DFT results

Formula & Symmetry & Case & Theory & Remark & Result \\
\hline
4H-SiC & P63mc & vacancy of Si next to interstitial H, 4H polytype, charge -3, Cs symmetry, local vibrational mode: the highest of 3 found about its light atoms, mainly a stretch of C-H & r2SCAN & further local modes may be missing & deuterium isotopic shift Δν in the harmonic approximation (D substituted for the defect H) -781.5 cm-1; harmonic frequency ratio r = ω(H)/ω(D) for deuterium substitution of the defect's hydrogen 1.363; change in harmonic vibrational frequency when carbon-13 replaces one carbon-12 atom 1.10 Å from the defect's hydrogen -8.2 cm-1 \\
amorphous HfO2 with 6.7 OH/nm² & - & tricarbonyl(trimethylenemethane)ruthenium adsorbed, 1.19 nm² periodic slab model & transition-state theory on r²SCAN+rVV10 & not checked against measurements; one patch of a glass that a learned potential made & E_a(molecular desorption, 250 °C) in the Arrhenius rate law 0.75 eV; base-10 logarithm of the Arrhenius A factor for non-dissociative desorption in s⁻¹ at 250 °C 17.0; decadic logarithm of the molecular desorption rate constant in s⁻¹ at 150 °C 8.0; decadic logarithm of the molecular desorption rate constant in s⁻¹ at 250 °C 9.8; decadic logarithm of the molecular desorption rate constant in s⁻¹ at 350 °C 10.9; decadic logarithm of the molecular desorption rate constant in s⁻¹ at 450 °C 11.7 \\
F interstitial in amorphous In-Ga-Zn-O (In:Ga:Zn = 3:1:1) & - & -1 charge state, F as fluoride coordinated to two In atoms at 2.20 and 2.26 Å & r2SCAN & a learned potential made the glass & highest harmonic vibrational frequency of the defect atoms (host fixed) 324 cm-1; AIM charge q(F) of that atom -0.81 e \\
clean AlN(10-10) surface & - & surface N atom (bonded to 3 Al, and to C of the adsorbate; level with the adsorbate-free surface's top heavy atom) beside intact adsorbed acetic acid, at a coverage of 1.08/nm² & r²SCAN ΔSCF on r²SCAN+rVV10 geometries & its lab check passed, but had no case like this; at best metastable, as a reacted form is lower & N 1s binding energy (referenced to the vacuum level of the adsorbate-free surface, calibrated to one measured line) 401.54 eV; N 1s chemical shift referenced to the substrate's own N 1s line 0.43 eV; initial-state component of the N 1s binding energy shift with respect to the substrate line 0.06 eV; N 1s XPS shift due to final-state effects, measured from the substrate's own peak 0.37 eV \\
Si0.5Ge0.5(100)-(2×1), with one H on each dimer atom & - & etch step (*Ge)(*GeH)(*Si)SiH + HCl(g) → (*GeH)(*Si)SiHCl + *GeH (HCl breaking the Si-Ge back bond), at the Si that starts bonded to H at 1.49, Si at 2.36, Ge at 2.40 and Ge at 2.45 Å, whose 2.40 Å bond breaks, 1.22 nm² cell & transition-state theory on HSE06-D3(BJ)//r²SCAN+rVV10 & r2SCAN+rVV10 missed its lab check on barriers; a lower path may exist; one random arrangement of the alloy & log₁₀ of the barrier-crossing rate (s⁻¹ per free site) from the gas phase at 25 °C and 1 Torr -16.9; log₁₀ of the barrier-crossing rate (s⁻¹ per free site) from the gas phase at 250 °C and 1 Torr -8.3; log₁₀ of the barrier-crossing rate (s⁻¹ per free site) from the gas phase at 600 °C and 1 Torr -3.6; log10 of the elementary-step rate constant in s⁻¹ from the adsorbed state at T = 25 °C -11.7; log10 of the elementary-step rate constant in s⁻¹ from the adsorbed state at T = 250 °C -1.5 \\
Al(CH3)Br2* dissociation into AlBr2* and CH3* on Mo(110) & - & - & RPBE//rev-vdW-DF2 & a lower path, on which other bonds change too, may exist; only an estimate, as no saddle converged; a reactant or product has no intact minimum & transition-state energy relative to the gas-phase reactant 0.74 eV \\
a-In–Ga–Zn–O with cation ratio In:Ga:Zn = 4:1:1 & - & In atom (neighbours O at 2.16, 2.20, 2.20, 2.31 and 2.44 Å; H at 1.86 Å; nearest metal In at 3.09 Å; 1.86 Å from the defect) at interstitial H (charge -1; as H on metal; nearest metals In at 1.9 Å, In at 2.2 Å, In at 2.5 Å, In at 2.6 Å and Zn at 3.2 Å) & r²SCAN ΔSCF & not checked against measurements; a learned potential made the glass; usually not the lowest form at this charge; includes a lasting rearrangement of the glass; without the cell's charged background, about 0.2 eV higher per unit of positive charge & ΔBE(In 3d) relative to the In mean in the defect-free film 0.13 eV \\
Ni2Si (dinickel silicide) & No. 62 & freestanding 0.18-nm-thick (010)-oriented thin film, 1 monolayer, 300 K, transport along [001] & PBEsol on rescaled r²SCAN geometries & not checked against measurements & ballistic conductance per unit width 2.69 G₀/nm; ballistic electrical conductance divided by cross-section area 1.13 ×10¹⁵ S/m²; conductance per unit cross section relative to bulk in the ballistic limit 1.84; conductivity ratio σ/σ_bulk assuming equal, constant relaxation times 1.89; majority-spin ballistic conductance fraction G_maj/(G_maj + G_min) 59 % \\
Rh5 cluster adsorbed on clean NiAl(110) & - & most favorable adsorption geometry found, cluster unreacted with the surface & RPBE & the same calculation in r2SCAN+rVV10 missed its lab check & island binding energy per atom with respect to well-separated adatoms (> 0 if bound) 0.31 eV; E_form per atom (vs. bulk metal) 0.57 eV; cluster binding energy per atom with respect to atoms in vacuum (> 0 if bound) 4.42 eV; energy to split into supported clusters of 3 and 2 atoms 0.53 eV \\
β-Si3N4(0001) with 6.0 × 10¹⁴ NH2/cm² and 6.0 × 10¹⁴ NH/cm² & - & etch step (*N)2(*NH)SiF + HF(g) → (*N)2SiF2···*NH2 (HF adding across the Si-N back bond (to *NH); biaxially strained by +4%), lateral cell size: 1.62 nm² & r²SCAN+rVV10 & - & theoretical band gap of the thin slab before the reaction step, including surface states 3.98 eV; theoretical energy gap E_g of the thin slab with its surface states at the transition state 4.18 eV; theoretical energy gap E_g of the thin slab with its surface states after reaction, before product desorption 4.02 eV \\
SiCl4 on the fluorinated (001) surface of monoclinic ZrO2 carrying 7.5 bridging F atoms per nm² & - & coverage 0.93 × 10¹⁴ cm⁻², molecular state & ωB97M-V//r²SCAN+rVV10 & not checked against measurements; at best metastable, as a reacted form is lower in r2SCAN+rVV10 & adsorption energy E_ads (negative = exothermic) -0.59 eV \\
Al2O3 (aluminum(III) oxide) & - & PKA on the Al sublattice, α-Al2O3 structure type, 6 coordinating O atoms, supercell of 190 atoms at 0 K, momentum imparted along [1 -0.12 -0.88 -0.05], 38° from the vector to a coordinating atom, Al atom 2.7 Å ahead lying 0.8 Å off the recoil line & r²SCAN molecular dynamics & - & peak displacement of the struck atom (35.7 eV recoil) 1.88 angstrom; peak displacement of the struck atom (42.8 eV recoil) 2.00 angstrom; peak displacement of the struck atom (51.4 eV recoil) 2.13 angstrom; peak displacement of the struck atom (61.6 eV recoil) 2.28 angstrom; peak displacement of the struck atom (74 eV recoil) 2.55 angstrom; peak displacement of the struck atom (81 eV recoil) 2.82 angstrom \\